Calculated properties

Calculations on the (11$\bar{2}$0) hexagonal ordered Na$_{1.5}$Li$_{1.5}$Bi surface in P$\bar{6}$m2 (slab thickness = 13.0 Å) with GGA-PBE yield an ionisation energy of 3.6 eV. Calculations on the (11$\bar{2}$0) wurtzite BP surface (slab thickness = 7.9 Å) with DFT-LDA yield an ionisation energy of 5.8 eV. With WC, we obtain for the (010) surface of Ge2N2O in Cmc21 (8.8 Å film) an ionisation energy of 6.5 eV. Calculations on the (0001) surface of In2S3 in R-3c (8.8 Å film) with PBE0@PBE yield an ionisation energy of 7.8 eV.